Task: estimate the RPBE on r2SCAN geometries result for indium hopping between interstitial positions in Ta₄N₃ (space group I4/mmm) (vacancy-ordered rock-salt structure) (remark: not checked against measurements).
Answer: migration energy in the (001) plane 3.08 eV, upper-bound activation energy for migration in three dimensions 3.38 eV and dissolution energy of In at the rate-limiting saddle point (reference: bulk indium) 11.74 eV

Task: estimate the r²SCAN result for vacancy-mediated migration of magnesium in AlSc (space group Pm-3m) (on Al's site, paired with a vacancy of Al) (remark: not checked against measurements; the whole cell distorts, so it may depend on the cell's size; an upper bound; activation energies built on it missed their lab check).
Answer: migration barrier in all three dimensions 2.90 eV and E_saddle,max (solute hops) − E_min (solute–vacancy pair) 2.45 eV

Q: What does optB86b-vdW on r2SCAN geometries give for Al migration by the vacancy mechanism in Al (space group Fm-3m) (self-diffusion) (remark: not checked against measurements)?
A: The migration barrier in all three dimensions is 0.57 eV.

Task: estimate the optB86b-vdW on r2SCAN geometries result for Si migration by the vacancy mechanism in NbC (space group Fm-3m) (on C's site, paired with a vacancy of C) (remark: not checked against measurements; activation energies built on it missed their lab check).
Answer: migration barrier in all three dimensions 2.48 eV and E_saddle,max (solute hops) − E_min (solute–vacancy pair) 2.48 eV

Task: estimate the PBEsol result for diffusion of the pair of substitutional Ta and a vacancy on Ni sites in bulk CsCl-type NiAl (remark: not checked against measurements).
Answer: activation barrier for migration 2.62 eV

Q: What does optB86b-vdW on r2SCAN geometries give for vacancy-mediated migration of bismuth in ruthenium monoaluminide (RuAl) (space group Pm-3m) (on Ru's site, paired with a vacancy of Ru) (remark: not checked against measurements; an upper bound; activation energies built on it missed their lab check)?
A: The migration barrier in all three dimensions is 2.37 eV and the E_saddle,max (solute hops) − E_min (solute–vacancy pair) is 1.72 eV.

Task: estimate the RPBE result for diffusion of the pair of substitutional S and a vacancy on Ti sites in bulk C54 TiSi2 (remark: not checked against measurements; the defect's lowest form includes an antisite, and might come apart; a path might leave an antisite behind).
Answer: activation barrier for migration 2.61 eV

Q: What does PBEsol give for diffusion of the pair of substitutional Cl and a vacancy on Si sites in bulk C11b WSi2 (remark: not checked against measurements)?
A: The activation barrier for migration is 1.37 eV.

Q: What does optB86b-vdW on r2SCAN geometries give for Be migration by the interstitial mechanism in TiC (space group Fm-3m) (remark: not checked against measurements)?
A: The migration barrier in all three dimensions is 2.00 eV and the dissolution energy of Be at the rate-limiting saddle point (reference: bulk beryllium) is 4.33 eV.

Task: estimate the optB86b-vdW on r2SCAN geometries result for vacancy-mediated migration of osmium in divanadium nitride (V₂N) (space group P-31m) (on V's site, paired with a vacancy of V) (remark: not checked against measurements; activation energies built on it missed their lab check).
Answer: migration energy in the (001) plane 2.91 eV, upper-bound activation energy for migration in three dimensions 4.04 eV and E_saddle,max (solute hops) − E_min (solute–vacancy pair) 2.91 eV

Q: What does PBEsol on r2SCAN geometries give for Zr migration by the vacancy mechanism in VN (space group P-6m2) (on V's site, paired with a vacancy of V) (remark: not checked against measurements; a structure wasn't relaxed in its final electronic state; activation energies built on it missed their lab check)?
A: The migration energy in the (001) plane is 3.03 eV, the upper-bound activation energy for migration in three dimensions is 3.19 eV and the E_saddle,max (solute hops) − E_min (solute–vacancy pair) is 2.04 eV.

Q: What does optB86b-vdW on r2SCAN geometries give for Au migration by the vacancy mechanism in OsAl (space group Pm-3m) (on Os's site, paired with a vacancy of Os) (remark: not checked against measurements; an upper bound; activation energies built on it missed their lab check)?
A: The migration barrier in all three dimensions is 3.03 eV and the E_saddle,max (solute hops) − E_min (solute–vacancy pair) is 2.11 eV.

Q: What does r²SCAN give for vacancy-mediated migration of magnesium in titanium silicocarbide (Ti₃SiC₂) (space group P6₃/mmc) (on Si's site, paired with a vacancy of Si) (remark: not checked against measurements; activation energies built on it missed their lab check)?
A: The migration energy in the (001) plane is 1.18 eV and the E_saddle,max (solute hops) − E_min (solute–vacancy pair) is 1.18 eV.

Task: estimate the PBEsol result for diffusion of the pair of substitutional Cl and a vacancy on Si sites in bulk CoSi2 (remark: the same calculation in r2SCAN missed its lab check).
Answer: activation barrier for migration 1.72 eV

Task: estimate the RPBE result for diffusion of the Mn_Ni-Va_Ni complex in nickel (Ni) (path: the lowest for long-range travel).
Answer: migration energy ΔE_m 1.04 eV

Task: estimate the r²SCAN result for vacancy-mediated migration of cadmium in tantalum mononitride (TaN) (space group P-6m2) (on Ta's site, paired with a vacancy of Ta) (remark: not checked against measurements; activation energies built on it missed their lab check).
Answer: migration energy in the (001) plane 3.84 eV, upper-bound activation energy for migration in three dimensions 4.49 eV and E_saddle,max (solute hops) − E_min (solute–vacancy pair) 1.48 eV

Task: estimate the r²SCAN result for In migration by the interstitial mechanism in Ta2AlC (space group P63/mmc) (remark: not checked against measurements; may be too low, as another hop didn't converge).
Answer: migration energy in the (001) plane 0.16 eV, upper-bound activation energy for migration in three dimensions 9.01 eV and dissolution energy of In at the rate-limiting saddle point (reference: bulk indium) 3.02 eV

Q: What does RPBE on r2SCAN geometries give for vacancy-mediated migration of calcium in zirconium (Zr) (space group P6₃/mmc) (on Zr's site, paired with a vacancy of Zr) (remark: not checked against measurements)?
A: The migration barrier in all three dimensions is 0.76 eV, the E_saddle,max (solute hops) − E_min (solute–vacancy pair) is 0.22 eV and the vacancy–solute binding energy, positive for attraction is 0.25 eV.

Q: What does PBEsol on r2SCAN geometries give for In migration by the interstitial mechanism in NiSi2 (space group Fm-3m) (remark: not checked against measurements)?
A: The migration barrier in all three dimensions is 2.08 eV and the dissolution energy of In at the rate-limiting saddle point (reference: bulk indium) is 6.80 eV.

Task: estimate the optB86b-vdW on r2SCAN geometries result for vacancy-mediated migration of hafnium in titanium diboride (TiB₂) (space group P6/mmm) (on Ti's site, paired with a vacancy of Ti) (remark: not checked against measurements; activation energies built on it missed their lab check).
Answer: migration energy in the (001) plane 6.49 eV, upper-bound activation energy for migration in three dimensions 10.72 eV and E_saddle,max (solute hops) − E_min (solute–vacancy pair) 6.49 eV

Q: What does RPBE on r2SCAN geometries give for cadmium hopping between interstitial positions in tungsten monocarbide (WC) (space group P-6m2) (remark: not checked against measurements)?
A: The migration energy in the (001) plane is 1.43 eV, the upper-bound activation energy for migration in three dimensions is 4.04 eV, the dissolution energy of Cd at the rate-limiting saddle point (reference: bulk cadmium) is 15.77 eV, the energy of the true interstitial relative to the lowest-energy configuration, in which it occupies a host site is 0.56 eV and the direct interstitial hopping barrier (no intermediate substitutional configuration) is 3.76 eV.

Task: estimate the r²SCAN result for Sc migration by the vacancy mechanism in NbAl3 (space group I4/mmm) (on Al's site, paired with a vacancy of Al) (remark: not checked against measurements; activation energies built on it missed their lab check).
Answer: migration energy in the (001) plane 1.36 eV, upper-bound activation energy for migration in three dimensions 1.82 eV and E_saddle,max (solute hops) − E_min (solute–vacancy pair) 0.34 eV

Task: estimate the RPBE result for interstitial Ni in Ni2Si (space group Pnma) (remark: the same calculation in r2SCAN missed its lab check on diffusion in compounds; the path runs obliquely to this direction).
Answer: energy barrier for migration in the a direction, E_m 0.28 eV and E_a for diffusion ∥ a, including the formation energy, stoichiometric material at 300 °C 3.28 eV

Q: What does PBEsol on r2SCAN geometries give for gallium hopping between interstitial positions in molybdenum hemicarbide (Mo₂C) (space group Pbcn) (axes a < c < b) (remark: not checked against measurements)?
A: The migration barrier E_m (∥ [001]) is 1.37 eV, the migration barrier in all three dimensions is 2.29 eV and the dissolution energy of Ga at the rate-limiting saddle point (reference: bulk gallium) is 5.87 eV.